formula  symmetry  case  functional  result
Ta3Ag  Pm-3n  -  DFT (r2SCAN)  density of states within about 0.2 eV of the Fermi level 1.463 states/eV per atom; shear modulus (Hill average) 55.68 GPa; Young's modulus (Hill average) 152.5 GPa; elastic constant C11 355.2 GPa; elastic constant C12 114.5 GPa; elastic constant C44 31.30 GPa
Ca4RhGa3  Pmm2  -  AM05  density of states within about 0.2 eV of the Fermi level 0.596 states/eV per atom
Co5Ni3Pt2  Amm2  +6.75% shear strain between [010] and [001]  DFT (r2SCAN)  density of states within about 0.2 eV of the Fermi level 0.844 states/eV per atom; spin polarisation near the Fermi level -66.66 %; largest spin moment on one atom 2.108 μB; energy relative to the unstrained cell 12.64 meV/atom; shear stress 5.330 GPa
hafnium zirconium nickel silicide HfZrNi₂Si₄  P4mm  -  DFT (PBEsol)  density of states within about 0.2 eV of the Fermi level 0.605 states/eV per atom
vanadium nickel germanide VNi₂Ge  I4/mmm  -  PBEsol+SOC  density of states within about 0.2 eV of the Fermi level 1.114 states/eV per atom; largest spin moment on one atom 0.548 μB; largest orbital moment on one atom, in size 0.003 μB
Cr₂ZrTi₂CN₄  Imm2  -  MS-PBEl  density of states within about 0.2 eV of the Fermi level 0.260 states/eV per atom; spin polarisation near the Fermi level -30.26 %; largest spin moment on one atom 2.533 μB
FeCo4AgGa2  P4/mmm  on the lattice of FeRh4AgGa2  DFT (r2SCAN)  density of states within about 0.2 eV of the Fermi level 0.648 states/eV per atom; spin polarisation near the Fermi level -47.33 %; largest spin moment on one atom 3.059 μB
intermetallic TaCoRh₆  P4/mmm  -  DFT (LDA)  density of states within about 0.2 eV of the Fermi level 1.087 states/eV per atom; spin polarisation near the Fermi level -18.98 %; largest spin moment on one atom 1.731 μB
TaRu  P4/mmm  -  MS-B86bl  density of states within about 0.2 eV of the Fermi level 0.958 states/eV per atom; mean Fermi velocity 5.053 10⁵ m/s
YRu  Pm-3m  -1.5% uniaxial strain along [111]  hybrid DFT (HSE06)  density of states within about 0.2 eV of the Fermi level 0.484 states/eV per atom; mean Fermi velocity 9.063 10⁵ m/s; energy relative to the unstrained cell 1.290 meV/atom; uniaxial stress, positive in tension -1.431 GPa
Mg2PtPd3  Cmmm  +0.75% biaxial strain in the (001) plane  r²SCAN+SOC  density of states within about 0.2 eV of the Fermi level 0.418 states/eV per atom; energy relative to the unstrained cell 0.565 meV/atom; mean in-plane stress, positive in tension 0.782 GPa
ZrGaNi6  P4/mmm  -  MN15-L  density of states within about 0.2 eV of the Fermi level 0.724 states/eV per atom
intermetallic LaAu₄Ga₃  P4/mmm  -  DFT (LDA)  density of states within about 0.2 eV of the Fermi level 0.488 states/eV per atom
AlCrNi2C  P4/mmm  -  hybrid DFT (HSE06)  density of states within about 0.2 eV of the Fermi level 0.238 states/eV per atom; spin polarisation near the Fermi level -23.29 %; largest spin moment on one atom 2.016 μB
intermetallic PdLi₆  R-3m  -  MS-PBEl  density of states within about 0.2 eV of the Fermi level 0.354 states/eV per atom
zinc lead titanium nitride ZnPbTi₄N₂  P-6m2  +1.6% biaxial strain in the (0001) plane  DFT (PBEsol)  density of states within about 0.2 eV of the Fermi level 0.586 states/eV per atom; energy relative to the unstrained cell 5.814 meV/atom; mean in-plane stress, positive in tension 4.330 GPa
Ca2SnPbAsP  P4mm  +1% biaxial strain in the (001) plane  SCAN+rVV10  density of states within about 0.2 eV of the Fermi level 0.238 states/eV per atom
barium strontium iron oxide BaSrFe₂O₆  P4/mmm  +4.5% shear strain between [001] and [100]  DFT (PBEsol)  density of states within about 0.2 eV of the Fermi level 0.220 states/eV per atom; largest spin moment on one atom 2.881 μB; energy relative to the unstrained cell 8.099 meV/atom; shear stress 5.030 GPa
intermetallic Nb₃Au₂  I4/mmm  +1% biaxial strain in the (001) plane  SCAN  density of states within about 0.2 eV of the Fermi level 0.644 states/eV per atom
Sn₂Cd₃S₂Se₃  R3m  -  DFT (PBEsol)  density of states within about 0.2 eV of the Fermi level 0.086 states/eV per atom
intermetallic PdNi₂CoIn₂  Cmmm  on the lattice of PdNi2AgIn2  DFT (r2SCAN)  density of states within about 0.2 eV of the Fermi level 0.657 states/eV per atom; spin polarisation near the Fermi level -37.97 %; largest spin moment on one atom 2.425 μB
intermetallic Nb₄ReMo  Cmmm  at 4.5 GPa  DFT (r2SCAN)  density of states within about 0.2 eV of the Fermi level 0.550 states/eV per atom
NbSn2Se2S4  C2/m  +0.75% biaxial strain in the (001) plane  DFT (LDA)  density of states within about 0.2 eV of the Fermi level 0.282 states/eV per atom
Ge4SeSTe2  I-4  -  AM05  density of states within about 0.2 eV of the Fermi level 0.362 states/eV per atom